Computed values

[r2SCAN+rVV10] Ge(111), with one H on each top Ge atom, etch step (*Ge)SiHF2 → *GeF + SiHF(g) (SiHF leaving), 1.25 nm² cell (remark: its k-points omit Γ, so the gap may be too wide): E_HOMO − E_vac of the slab before reaction = -4.90 eV, pre-reaction lowest unoccupied energy level of the slab with respect to vacuum = -3.41 eV, E_HOMO of the reacted slab (E_vac = 0, any gas product removed) = -4.99 eV, E_LUMO − E_vac of the slab (after the step, any gaseous product desorbed) = -3.51 eV
[r2SCAN+rVV10] α-cristobalite SiO₂(101) surface with 4.9 single silanol groups/nm², reaction O-H* + B(NMe2)3 → O-B(NMe2)2* + HNMe2 (first ligand exchange), cell area 1.63 nm²: E_HOMO − E_vac of the slab before the reaction step = -8.31 eV, lowest unoccupied energy level of the starting slab with respect to vacuum = -1.59 eV, Δμz per cell at the TS relative to the surface before reaction (z along the outward normal) = 1.06 e Å
[r2SCAN+rVV10] bare GaAs(110), etch step (*AsH)(*Br)2GaBr → the surface without it + GaBr3(g) (GaBr3 leaving; once the site has reacted with 3 HBr), 1.35 nm² cell (remark: its k-points omit Γ, so the gap may be too wide): E_HOMO − E_vac of the slab before reaction = -5.91 eV, pre-reaction lowest unoccupied energy level of the slab with respect to vacuum = -4.21 eV, E_HOMO of the reacted slab (E_vac = 0, any gas product removed) = -5.47 eV, E_LUMO − E_vac of the slab (after the step, any gaseous product desorbed) = -3.76 eV
[r2SCAN+rVV10] Si0.5Ge0.5(100)-(2×1), with one H on each dimer atom, etch step (*Ge)GeH3 + *Ge-H → *Ge + *Ge + GeH4(g) (GeH4 leaving, with a neighbour's H; once the site has reacted with 2 H2), 1.22 nm² cell (remark: its k-points omit Γ, so the gap may be too wide; may include the relief of strain in an etched pit; one random arrangement of the alloy): E_HOMO of the reacted slab (E_vac = 0, any gas product removed) = -5.17 eV, E_LUMO − E_vac of the slab (after the step, any gaseous product desorbed) = -4.51 eV
[r2SCAN+rVV10] β-Si₃N₄(0001) terminated with 6.0 NH₂ and 6.0 NH groups per nm², reaction N-H* + TiBr4 → N-TiBr3* + HBr (first ligand exchange), cell area 1.50 nm²: E_HOMO − E_vac of the slab before the reaction step = -4.24 eV, lowest unoccupied energy level of the starting slab with respect to vacuum = -0.54 eV, post-reaction HOMO level of the slab relative to E_vac (any gaseous by-product removed) = -5.16 eV, vacuum-referenced LUMO level of the slab after the step and desorption of any gaseous product = -3.73 eV
[r2SCAN+rVV10] amorphous InGaZnO₄ surface with 6.9 OH groups per square nanometer, reaction O-H* + AlEt3 → O-AlEt2* + C2H6 (first ligand exchange), cell area 1.16 nm² (remark: one patch of a glass that a learned potential made): post-reaction HOMO level of the slab relative to E_vac (any gaseous by-product removed) = -5.64 eV, vacuum-referenced LUMO level of the slab after the step and desorption of any gaseous product = -4.50 eV, outward dipole moment change Δμ per cell after the reaction step, relative to the surface before it, excluding any gas-phase product = -0.32 e Å
[r2SCAN+rVV10] (OH + H)/GaN(101̄0) (1 OH per top Ga site, 1 H per top N site), etch step *Ga + *NH2 + HBr(g) → *Ga-Br + NH3(g) (HBr turning NH2 into NH3; once the site has reacted with 1 HBr), cell area 0.99 nm²: E_HOMO − E_vac of the slab before reaction = -6.89 eV, pre-reaction lowest unoccupied energy level of the slab with respect to vacuum = -4.01 eV
[r2SCAN+rVV10] hydroxylated monoclinic ZrO₂(001) (7.5 nm⁻² bridging OH), etch step *Zr + *OH + HF(g) + HF(g) → *Zr-F + HF(g) + H2O(g) (HF turning OH into H2O, with a second HF as the proton's relay), cell area 1.07 nm²: E_HOMO − E_vac of the slab before reaction = -7.10 eV, pre-reaction lowest unoccupied energy level of the slab with respect to vacuum = -2.71 eV, E_HOMO of the reacted slab (E_vac = 0, any gas product removed) = -7.30 eV, E_LUMO − E_vac of the slab (after the step, any gaseous product desorbed) = -3.00 eV
[r2SCAN+rVV10] monoclinic HfO₂(001) hydroxylated to 7.6 bridging OH/nm², reaction O-AlMe2* + H2O → O-AlMe(OH)* + CH4 (co-reactant's ligand exchange; following O-H* + AlMe3 → O-AlMe2* + CH4; the grafted Al is bonded to two O and one OH of the surface), cell area 1.06 nm²: E_HOMO − E_vac of the slab before the reaction step = -6.19 eV, lowest unoccupied energy level of the starting slab with respect to vacuum = -2.39 eV, post-reaction HOMO level of the slab relative to E_vac (any gaseous by-product removed) = -6.56 eV, vacuum-referenced LUMO level of the slab after the step and desorption of any gaseous product = -2.40 eV
[r2SCAN+rVV10] (OH + H)/AlN(101̄0) (1 OH per top Al site, 1 H per top N site), etch step *Al + *OH + HF(g) + HF(g) → *Al-F + HF(g) + H2O(g) (HF turning OH into H2O, with a second HF as the proton's relay), cell area 0.93 nm² (remark: the surface is metastable, as it has a lower form): E_HOMO − E_vac of the slab before reaction = -6.95 eV, pre-reaction lowest unoccupied energy level of the slab with respect to vacuum = -1.85 eV, transition-state shift in the cell's outward dipole moment, referenced to the surface before the step = -0.18 e Å
[r2SCAN+rVV10] bare wurtzite ZnO(10-10), reaction NH3 → NH2* + H* (dissociative adsorption), cell area 1.34 nm²: E_HOMO − E_vac of the slab before the reaction step = -5.91 eV, lowest unoccupied energy level of the starting slab with respect to vacuum = -4.68 eV, Δμz per cell at the TS relative to the surface before reaction (z along the outward normal) = 0.21 e Å
[r2SCAN+rVV10] (111) surface of silicon with every outermost atom terminated by a single bromine atom, etch step (*Si)3SiBr + NH3(g) → (*Si)3Si(NH2) + HBr(g) (NH3 replacing Br), cell area 1.15 nm² (remark: its k-points omit Γ, so the gap may be too wide): E_HOMO − E_vac of the slab before reaction = -5.68 eV, pre-reaction lowest unoccupied energy level of the slab with respect to vacuum = -4.40 eV, E_HOMO of the reacted slab (E_vac = 0, any gas product removed) = -5.51 eV, E_LUMO − E_vac of the slab (after the step, any gaseous product desorbed) = -4.24 eV
[r2SCAN+rVV10] (001)-oriented silicon strained −3.0% in plane, with its 2×1 surface capped by hydrogen, neutral S atom on Si's site, cell area 2.22 nm² (remark: a carrier lies partly on the slab's underside; includes a rearrangement of the surface; its k-points omit Γ, so the gap may be too wide; the dopant has lost some of that site's bonds): highest occupied level of the slab (with S in the third atomic layer (between the dimer rows), relative to vacuum) = -4.82 eV, lowest unoccupied level of the slab (with S in the third atomic layer (between the dimer rows), relative to vacuum) = -3.72 eV, highest occupied level of the slab (with S in the fourth atomic layer (between the dimer rows), relative to vacuum) = -4.78 eV, lowest unoccupied level of the slab (with S in the fourth atomic layer (between the dimer rows), relative to vacuum) = -3.71 eV
[r2SCAN+rVV10] hydroxylated α-Al2O3(0001), with 15.3 bridging OH per nm², reaction O-Ta(NMe2)4* + H2O → O-Ta(NMe2)3(OH)* + HNMe2 (co-reactant's ligand exchange; following O-H* + Ta(NMe2)5 → O-Ta(NMe2)4* + HNMe2; the grafted Ta is bonded to one O of the surface), 1.37 nm² cell: E_HOMO − E_vac of the slab before the reaction step = -4.37 eV, lowest unoccupied energy level of the starting slab with respect to vacuum = -1.15 eV, Δμz per cell at the TS relative to the surface before reaction (z along the outward normal) = -0.28 e Å
[r2SCAN+rVV10] otherwise clean GaP(110), reaction C2H5* + H* → C2H6(g) (recombinative desorption) at two bonded surface atoms (Ga-C2H5 and P-H), cell area 1.25 nm² (remark: its k-points omit Γ, so the gap may be too wide): E_HOMO − E_vac of the slab before the reaction step = -5.57 eV, lowest unoccupied energy level of the starting slab with respect to vacuum = -3.68 eV, post-reaction HOMO level of the slab relative to E_vac (any gaseous by-product removed) = -5.79 eV
[r2SCAN+rVV10] H/4H-SiC(0001̄) at a coverage of one H on every surface C site, etch step (*Si)3CH + CF3(g) → (*Si)3C• + CHF3(g) (CF3• taking H), cell area 0.98 nm² (remark: on the hexagonally stacked one of this polytype's two terraces): E_HOMO of the reacted slab (E_vac = 0, any gas product removed) = -4.19 eV, E_LUMO − E_vac of the slab (after the step, any gaseous product desorbed) = -2.99 eV, outward surface dipole change per cell from before to after the step, with any gas-phase product removed = -0.06 e Å